GaInCu2Te4 (space group I-4, no. 82) was studied in DFT (r2SCAN), where its density equals 5.93 g/cm³, its energy above competing phases equals 4 meV/atom and its cohesive energy equals 3.11 eV/atom.